1. Sr2GeO4 (Ama2): r2SCAN lattice parameter a 7.915 angstrom, b 9.330 angstrom, lattice constant c 5.881 angstrom, volumetric mass density 4.770 g cm⁻³, mean distance to the closest neighbouring atom 1.940 angstrom
2. intermetallic AgZn2Ga (R3m, No. 160): r2SCAN lattice parameter a 2.919 angstrom, lattice constant c 25.75 angstrom, volumetric mass density 8.084 g cm⁻³, mean distance to the closest neighbouring atom 2.724 angstrom, min. Ag–1NN distance 2.728 angstrom, maximum first-shell Ag–neighbour separation r_max 2.919 angstrom
3. Ag2ZnSiS4 (Pc, No. 7): r2SCAN lattice parameter a 6.427 angstrom, b 6.553 angstrom, lattice constant c 10.16 angstrom, volumetric mass density 4.356 g cm⁻³, mean distance to the closest neighbouring atom 2.258 angstrom, interaxial angle β in the conventional cell 128.8 degrees [lab value: density 4.366 g/cm³ (monoclinic, calculated from X-ray cell)]
4. CuInAl3GaO8 (R3m, No. 160), under biaxial strain of -1.5% in the (0001) plane: HSE06 lattice parameter a 5.724 angstrom, lattice constant c 14.69 angstrom, volumetric mass density 5.462 g cm⁻³, mean distance to the closest neighbouring atom 1.920 angstrom, min. O–1NN distance 1.877 angstrom, maximum first-shell O–neighbour separation r_max 2.035 angstrom